DFT results

Compound	System	Theory	Remark	Spin-up RA product [fΩ m²]	Spin-down channel area-specific resistance [fΩ m²]
CsCl-type NiAl Σ3 (112)[1-10] symmetric tilt boundary with Co replacing Ni	4.98 solute atoms per nm²	r2SCAN + Landauer transport	this method missed its lab check on pure metals' clean boundaries; the solute hardly binds there; the solute's site lies off the boundary plane; what a magnetic solute adds depends strongly on the functional; the functionals differ on the solute's moment; may not be converged	0.591	2.13
Co at the (20-21)[1-210] symmetric tilt grain boundary in hcp Ru	substituting for Ru, 1.39 solute atoms per nm²	r2SCAN + Landauer transport	this method missed its lab check on pure metals' clean boundaries; what a magnetic solute adds depends strongly on the functional; the functionals differ on the solute's moment; may not be converged	1.02	0.947
Co at the fcc Cu Σ13(320)[001] STGB	substituting for Cu, 1.45 solute atoms per nm²	LDA + Landauer transport	the same calculation in r2SCAN missed its lab check on pure metals' clean boundaries; the solute hardly binds there; the solute's site lies off the boundary plane; the functionals differ widely on the added resistance; what a magnetic solute adds depends strongly on the functional; may not be converged	0.257	0.724
Mn substituting for Cu at the (211) twin boundary in θ-CuAl2	1.36 solute atoms per nm²	LDA + Landauer transport	the same calculation in r2SCAN missed its lab check on pure metals' clean boundaries; may include another fault beside the boundary; what a magnetic solute adds depends strongly on the functional; the functionals differ on the solute's moment; may not be converged	1.91	2.02